Simulation summary

We ran DFT-r2SCAN on KLiMn2P2 [P4/nmm] and found that its E_f is -0.7 eV atom⁻¹. We ran DFT-r2SCAN on ZnNa2F4 [#55] and found that its E_f is -2.8 eV atom⁻¹. We ran DFT-r2SCAN on CsH4F5 [#82] and found that its E_f is -2.0 eV atom⁻¹. When TaCsTe3 [#186] is calculated with DFT-r2SCAN, the E_f is -0.8 eV atom⁻¹.